DFT results

Calculations on a neutral Ni vacancy in Ni2Al3 [P-3m1] (rich limits set by the pure elements or spontaneous vacancies, ignoring other compounds) with optB86b-vdW on r2SCAN geometries (remark: not checked against measurements) yield a formation energy under Ni-rich conditions of 1.96 eV and a formation energy under Al-rich conditions of 0.42 eV.